DFT results

With r²SCAN, we obtain for Sr<sub>4</sub>CuAuBi<sub>2</sub> (space group P4/mmm) a polycrystalline shear modulus in the Voigt-Reuss-Hill approximation of 21.62 GPa, a Hill Young's modulus E<sub>H</sub> of 54.26 GPa, an elastic stiffness c11 of 64.74 GPa, an elastic stiffness c12 of 30.65 GPa and an elastic stiffness c13 of 15.88 GPa.

Calculations on Ag<sub>5</sub>Al<sub>3</sub> (space group P3m1) with EAM (force field) yield a polycrystalline shear modulus in the Voigt-Reuss-Hill approximation of 28.26 GPa, a Hill Young's modulus E<sub>H</sub> of 77.27 GPa, an elastic stiffness c11 of 148.8 GPa, an elastic stiffness c12 of 86.28 GPa, an elastic stiffness c13 of 65.05 GPa and an elastic stiffness c33 of 144.8 GPa.